First-principles data

When a Si atom (bonded to 4 O at 1.59 to 1.80 Å; 2.7 Å from the defect's centre; 4.5 Å into the amorphous SiO2 from the interface) at an O vacancy (charge +2; 5.7 Å into the amorphous SiO2 from the interface) in a stack of orthorhombic Hf0.5Zr0.5O2(100) film on an amorphous SiO2 substrate is calculated with PBEsol ΔSCF on HSE06 geometries (remark: atoms' shifts narrowly missed their lab check; one small model of the interface; the alloy is an ordered stand-in; includes a wider rearrangement of the stack; the frozen core made Si's shifts 12% too large in test molecules), the ΔEB(Si 2p) relative to the same atom in the defect-free system is 1.17 eV, the initial-state term of ΔEB(Si 2p) relative to the same atom in the defect-free model is 1.38 eV and the final-state contribution to the Si 2p core-level shift relative to the same atom without the defect is -0.21 eV.

We ran rev-vdW-DF2 on O out-diffusion at the Co/Si-terminated CoSi(100) surface (8 O adatoms per cell (10.3 per nm²), the least tightly bound one going from its lowest-energy absorbed state 2.15–4.3 Å deep to the lowest-energy one up to 2.15 Å deep, the rest staying on the surface) (remark: not checked against measurements; not the effective barrier, as the route passes a lower minimum that would trap the atom) and found that its transition-state energy relative to the initial state, excluding zero-point energy is 0.83 eV.

When CH3* on I-precovered Mo(321), 6.3 I nm⁻² (surface cell area 1.11 nm²) is calculated with RPBE//rev-vdW-DF2 (remark: the same calculation in rev-vdW-DF2 missed its lab check on clean surfaces), the E_ads (negative if bound) is -1.48 eV and the shift in adsorption energy vs. the clean surface (positive if weaker) is 0.87 eV.

When the reaction O-InMe2* + H2O → O-InMe(OH)* + CH4 (co-reactant's ligand exchange; following O-H* + InMe3 → O-InMe2* + CH4; the grafted In is bonded to one O and one OH of the surface) on hydroxylated monoclinic HfO2(-111) surface bearing 2.3 terminal OH and 2.3 bridging OH per nm² (1.31 nm² supercell) is calculated with RPBE//r²SCAN+rVV10 (remark: r2SCAN+rVV10 missed its lab check on barriers; a higher saddle may lie on the way; a lower path may exist; the barrier may be largely the molecule's release from another site), the barrier height ΔE‡ referenced to the adsorbed reactant state is 1.13 eV, the energy of the transition state with respect to the infinitely separated reactants is 0.44 eV and the reverse energy barrier from the product state before desorption is 1.66 eV.

We ran rev-vdW-DF2 on Cu(hfac)(cod) adsorbed on Al-terminated θ-CuAl2(001) precovered with 3.8 C2H5 per nm² (1.83 nm² cell, cod: 1,5-cyclooctadiene, hfac: hexafluoroacetylacetonate) (remark: this method missed its lab check on clean surfaces; the layer rearranges into a higher form than its reference, and a lower one may exist; an adsorbed state may be short-lived; it may split as it lands) and found that its E_ads (negative if bound) is -2.30 eV.

We ran RPBE on r²SCAN geometries on K on Ta's site in amorphous Ta50N32O18 (mean over sites) (remark: not checked against measurements; a learned potential made the glass; only 1 site gave a value; sites were chosen for an easy hop of the host's atom) and found that its Em (hop into adjacent Ta vacancy) is 0.08 eV.

We ran rev-vdW-DF2 on parallel bilayer MoGe2N4, stacking halfway between AbBcBbA BcCaCcB and AbBcBbA CaAbAaC (sites lettered from the bottom, anions in capitals) (stacking listed bottom to top, anions in uppercase) (remark: not checked against measurements) and found that its ΔE w.r.t. AbBcBbA BcCaCcB stacking is 14.12 meV per unit cell and its distance from the top atomic plane of the lower layer to the bottom atomic plane of the upper layer is 2.991 angstrom.

We ran RPBE//r²SCAN+rVV10 on the etch step (*N)2(*NH)Si(NH2) + HCl(g) → (*N)2SiCl(NH2)···*NH2 (HCl adding across the Si-N back bond (to *NH)) on non-crystalline Si3N4 with surface concentrations [NH2] = 4.3 nm⁻² and [NH] = 4.3 nm⁻² (the Si initially bonded to N (1.71, 1.71, 1.81, 1.85 Å), simulation cell of 1.16 nm²) (remark: not checked against measurements; its edge-sharing tetrahedra may be unusually reactive; one patch of a glass that a learned potential made; one site of one small amorphous model; other bonds change too; the surface is metastable, as it has a lower form) and found that its ΔE_rxn from isolated reactants to product is -2.00 eV.